DFT results

DFT (r2SCAN) predicts that Li3EuBi2 (P-3m1) has a heat of formation of -0.8 eV/atom.
DFT (r2SCAN) predicts that Sc2Mn3Rh (Cmcm) has a heat of formation of -0.4 eV/atom.
r²SCAN+U gives NiCo2ReO6 (R3) a site magnetic moment (max.) of 2.55 μB, a Js of 0.34 T, an absolute value of the spin polarization at EF of 100 % and an energy of the lowest non-ferromagnetic order relative to the ferromagnetic state of -14 meV per magnetic atom.
hybrid DFT (HSE06) gives chalcopyrite-type CuPN2 a heat of formation of -0.3 eV/atom.
DFT (r2SCAN) predicts that Ag2O2(CO3) (Imm2) has a heat of formation of -0.4 eV/atom.
DFT (r2SCAN) predicts that Ba(IO3)2·H2O (C2/c) has a calculated E_gap of 4.2 eV.
a study of an altermagnet's splitting in HSE06 (with r²SCAN's k-mesh correction) gives Zn2MnCr3O8 (P2/c) (remark: from a coarse k-mesh) an average altermagnetic splitting ⟨ΔE⟩ from HSE06 of 0.014 eV.
DFT (r2SCAN) gives Gd3CuO6 (C2/m) a volume per atom of 14 Å³/atom.
DFT (r2SCAN) gives EuDyCuS3 (Pnma) (remark: 4f moments left out; the magnetic order is undecided) a net magnetic moment μ of 1.2 μB/atom.
hybrid DFT (HSE06) gives CuZnPS4 (I-4) a calculated E_gap of 3.2 eV.
r²SCAN+rVV10 gives barium zinc fluoride (BaZnF4) (Cmc2_1) a K0 of 63 GPa.
DFT (r2SCAN) predicts that AgScSe2 (R3m) has a heat of formation of -1.3 eV/atom.
DFT-PBE gives PbS2O7 (C2/c) a volume per atom of 19 Å³/atom.
DFT (r2SCAN) gives MnRhBe2 (Fm-3m) a site magnetic moment (max.) of 3.31 μB, a Js of 0.92 T, an absolute value of the spin polarization at EF of 48 % and an energy of the lowest non-ferromagnetic order relative to the ferromagnetic state of 49.3 meV per magnetic atom.
DFT (r2SCAN) predicts that SmAu4In2 (I4/mmm) has a heat of formation of -0.5 eV/atom.
r²SCAN+rVV10 gives sodium lanthanum sulfide (NaLaS2) (P6_3mc) a net magnetic moment μ of 0.0 μB/atom.